| formula | case | theory | remark | ²⁹Si principal hyperfine coupling constant (smallest in magnitude) [MHz] | intermediate-magnitude principal value of the ²⁹Si hyperfine tensor [MHz] | silicon-29 hyperfine interaction along the principal axis of strongest coupling [MHz] |
|---|---|---|---|---|---|---|
| diamond cubic silicon | Ge interstitial defect, charge +1, spin 1/2, about C3v symmetry, nucleus: Si with 4 Si at 2.35 to 2.41 Å, 2.97 Å from the atom with the most spin, mean of 3 alike | DFT-HSE06 | this charge is never the stable one; probably depends on the cell's size; the isotropic part lacks core polarization | -13.6 | -13.8 | -16.7 |
| 4H-silicon carbide | vacancy-H pair (v_Si–H_i), 4H polytype, charge 0, spin 3/2, on the hexagonal site of Si, about C3v symmetry, nucleus: Si with 4 C at 1.85 to 1.89 Å, 1.85 Å from the atom with the most spin, mean of 3 alike | DFT-HSE06 | a state with opposed spins is lower; not HSE06's ground state; the isotropic part lacks core polarization | 10.4 | 10.5 | 10.8 |